Simulation summary

As measured, unstrained ZnSe (cubic, F-43m) has an electronic permittivity of 5.9. As measured, unstrained ZnSe (zincblende, F-43m) has a refractive index of 2.43 (at 1400 nm, 300 K). PBEsol gives ZnSe (F-43m) (on the lattice of ZnS) a ⟨ε_∞⟩ of 7.172, a zero-frequency electronic refractive index (directional average) of 2.678 and a double refraction (n_e − n_o) of 0.000.

In experiments on unstrained ZrSiO4 (zircon, I41/amd), the electronic permittivity is 3.84 (at optical frequencies, approximate) and the refractive index is 1.94 (single crystal, at 589 nm). PBEsol gives zircon-type ZrSiO4 (-4.5% uniaxial strain along [110], other dimensions held) a ⟨ε_∞⟩ of 4.207 and a zero-frequency electronic refractive index (directional average) of 2.051.

PBEsol predicts that Mg2PBr (P-6m2) (remark: doubtful) has a ⟨ε_∞⟩ of 6.066 and a zero-frequency electronic refractive index (directional average) of 2.463.

PBE+D3(BJ) gives Al4TeSeS2 (P3m1) (remark: doubtful) a ⟨ε_∞⟩ of 6.962.